LDA run on wurtzite-structure Al0.67Sc0.33N with 16.7% of its cation sites occupied by Y, (0001) layer biaxially strained by +2%, one Al24Sc16Y8N48 quasirandom cell, no configurational averaging (remark: the same calculation in r2SCAN+rVV10 missed its lab check) finished: thickness coupling coefficient kt² = 41.3 %
r2SCAN+rVV10 run on wurtzite-structure GaN with 4.17% of its cation sites occupied by La, unstressed, disorder represented by a single Ga46La2N48 quasirandom cell (remark: not checked against measurements) finished: thickness coupling coefficient kt² = 1.9 %
PBEsol run on wurtzite-type GaN with calcium substituted on 4.17% and silicon on 4.17% of the cation sites, unstressed, disorder represented by a single Ga44Ca2Si2N48 quasirandom cell (remark: not checked against measurements) finished: thickness coupling coefficient kt² = 1.7 %
PBEsol run on wurtzite AlN with Be on 16.7% of the cation sites and Si on 16.7% of the cation sites, stress-free, one quasi-random Al32Be8Si8N48 cell (remark: the same calculation in r2SCAN+rVV10 missed its lab check) finished: thickness coupling coefficient kt² = 5.5 %
r2SCAN+rVV10 run on wurtzite AlN with Mg on 8.33% of the cation sites and Ti on 8.33% of the cation sites, (0001) film at 0% biaxial strain, one quasi-random Al40Mg4Ti4N48 cell (remark: this method missed its lab check) finished: thickness coupling coefficient kt² = 10.0 %
LDA run on wurtzite-structure GaN with 33.3% of its cation sites occupied by Sc, (0001) layer biaxially strained by +1%, one Ga32Sc16N48 quasirandom cell, no configurational averaging (remark: not checked against measurements) finished: thickness coupling coefficient kt² = 15.8 %
HSE06 run on wurtzite AlN with As on 8.33% of the anion sites, stress-free, Al48N44As4 cell (remark: the same calculation in r2SCAN+rVV10 missed its lab check) finished: thickness coupling coefficient kt² = 5.4 %
HSE06 run on wurtzite AlN with Be on 16.7% of the cation sites and Zr on 16.7% of the cation sites, stress-free, one quasi-random Al32Be8Zr8N48 cell (remark: the same calculation in r2SCAN+rVV10 missed its lab check) finished: thickness coupling coefficient kt² = 14.3 %
r2SCAN+rVV10 run on wurtzite Al0.75Sc0.25N with Y on 2.08% of the cation sites, stress-free, one quasi-random Al35Sc12YN48 cell (remark: this method missed its lab check) finished: thickness coupling coefficient kt² = 15.8 %
r2SCAN+rVV10 run on wurtzite-type GaN with magnesium substituted on 8.33% and hafnium on 8.33% of the cation sites, unstressed, disorder represented by a single Ga40Mg4Hf4N48 quasirandom cell (remark: not checked against measurements) finished: thickness coupling coefficient kt² = 4.4 %
LDA run on wurtzite Zn0.67Mg0.33O with Y on 8.33% of the cation sites and compensating vacancies on 4.17% of the cation sites, stress-free, one quasi-random Zn26Mg16Y4O48 cell (remark: not checked against measurements) finished: thickness coupling coefficient kt² = 14.8 %
LDA run on wurtzite-type AlN with magnesium substituted on 16.7% and titanium on 16.7% of the cation sites, (0001) layer biaxially strained by -3%, one Al32Mg8Ti8N48 quasirandom cell, no configurational averaging (remark: the same calculation in r2SCAN+rVV10 missed its lab check) finished: thickness coupling coefficient kt² = 4.4 %
LDA run on wurtzite GaN with Sr on 8.33% of the cation sites and Ge on 8.33% of the cation sites, stress-free, one quasi-random Ga40Sr4Ge4N48 cell (remark: not checked against measurements; the atoms moved further after the cell was relaxed, which leaves some stress) finished: thickness coupling coefficient kt² = 3.0 %
HSE06 run on wurtzite Ga0.75Sc0.25N with La on 2.08% of the cation sites, stress-free, one quasi-random Ga35Sc12LaN48 cell (remark: not checked against measurements) finished: thickness coupling coefficient kt² = 7.2 %
r2SCAN run on wurtzite AlN with B on 8.33% of the cation sites, (0001) film at +3% biaxial strain, one quasi-random Al44B4N48 cell (remark: the same calculation in r2SCAN+rVV10 missed its lab check) finished: thickness coupling coefficient kt² = 13.6 %
r2SCAN run on wurtzite-structure Al0.67Sc0.33N with 16.7% of its cation sites occupied by Lu, unstressed, disorder represented by a single Al24Sc16Lu8N48 quasirandom cell (remark: the same calculation in r2SCAN+rVV10 missed its lab check) finished: thickness coupling coefficient kt² = 29.4 %